- MnHfSb2 (space group P-3m1, No. 164), (10-10) face, film thickness 10.3 Å: PBEsol+DMFT largest lasting moment of a d shell in the paramagnet 3.512 μB, largest instantaneous moment of a d shell 3.658 μB
- Sr3CaAg4 (space group P4/mmm), neutral Sr vacancy (site 1 of 3), 32-atom cell: r2SCAN+SOC density of states within about 0.4 eV of the Fermi level 0.671 states/eV per atom
- Sb4S2SeTe3 (space group Cm, No. 8), 2D sheet, 2-layer: r2SCAN+D3(BJ) cleavage energy 0.4 J/m2
- Al2SSe2 (space group Imm2, No. 44), (110) face, film thickness 10.8 Å: HISS electron affinity 3.8 eV
- Ba4ScNb3O12 (space group Im-3m, No. 229), neutral vacancy on the O sublattice (next to 1 Nb and 1 Sc), supercell size: 40 atoms: rMS-RPBEl density of states within about 0.4 eV of the Fermi level 0.298 states/eV per atom
- AgCuZn2 (space group I-4m2, No. 119): r2SCAN density of states within about 0.4 eV of the Fermi level 0.206 states/eV per atom
- D022 VAl3 (space group I4/mmm), Ca substituting for V, 1 in 9: HSE06 substitution energy 3.0 eV
- Mo4ReS5Se5 (space group P1), As substituting for Se (site 4 of 5), 1 in 10: r2SCAN+D3(BJ)-ATM (remark: doubtful: the cells may differ in a second way, such as a distortion that only some of them made, so their differences needn't come from the stated change) density of states within about 0.4 eV of the Fermi level 0.085 states/eV per atom, spin polarisation near the Fermi level 13.60 %, net spin moment of the cell 0.997 μB, largest spin moment on one atom 0.363 μB
- ThCr2Si2-type SrCo2Si2 (space group I4/mmm), (100) surface, 3.9 Å film: PBEsol density of states within about 0.2 eV of the Fermi level 1.181 states/eV per atom
- Pd2AlS3 (space group Cm, No. 8): HSE06 (remark: doubtful) calculated band gap 0.3 eV
- Ca2PtPd (space group Fm-3m, No. 225), (110) face, film thickness 4.9 Å: optB88-vdW density of states within about 0.2 eV of the Fermi level 0.391 states/eV per atom
- Sc2ZrN3 (space group Immm, No. 71), (001) face, film thickness 14.3 Å: HSE06 (remark: doubtful: it includes the strain energy of another functional's geometry) surface energy 2.8 J/m2
- TaNb3Mo4 (space group P2/m, No. 10): PBEsol volume 16 Å³/atom
- BaPbCu2Te4 (space group Imma, No. 74): r2SCAN mean distance from Pb to its 14 nearest neighbours 3.983 Å
- CsNa2TaSe2S2 (space group Fmm2): WC (remark: doubtful: it includes the strain energy of another functional's geometry) energy of mixing from CsNa2TaS4 and CsNa2TaSe4 in the I-42m structure -5.072 meV/atom
- NbPtCuNi3 (space group R3m, No. 160): LDA (remark: doubtful: the average over energy may be far from the value at the Fermi level itself, and can even change the other way) density of states within about 0.4 eV of the Fermi level 0.701 states/eV per atom
- Pd2Cd5In (space group P3m1): PET-OMat-S (machine-learned potential) volume 21 Å³/atom
- Zr4GaN2S (space group P-6m2, No. 187), Bi atom occupying a Zr lattice site (site 2 of 2), 1 out of 16: MACE-MPA-0 (machine-learned potential) substitution energy 3.2 eV
- Cd2HgSeTe2 (space group P3m1, No. 156), neutral vacancy on the Cd sublattice (next to 4 Se), supercell size: 36 atoms: LDA (remark: doubtful: the moment doesn't fit the electron count, so bands are partly filled on this k-mesh) net spin moment of the cell 1.003 μB, largest spin moment on one atom 0.152 μB
- Li2BrI (space group I-42d): r2SCAN-L hole mass (harmonic mean over directions) 1.572 m_e
- magnesium orthogermanate (space group Fddd, No. 70), neutral vacancy on the O sublattice, supercell size: 28 atoms: PBEsol+D3(BJ) calculated widest gap near the Fermi level 2.754 eV, calculated gap between filled and empty levels 2.754 eV [observed: Mg2GeO4 (spinel, Fd-3m): optical gap = 5.1 eV (film, spectroscopic ellipsometry)]
- indium (space group I4/mmm, No. 139): TM density of states within about 0.4 eV of the Fermi level 0.427 states/eV per atom
- Ag7Zn2Ga2 (space group Imm2, No. 44): PBEsol lowest optical phonon at the zone centre (negative if imaginary) 20.04 cm⁻¹
- Ca2In2Bi3 (space group C2/m, No. 12), (001) face, film thickness 10.5 Å: HSE03 density of states within about 0.2 eV of the Fermi level 0.364 states/eV per atom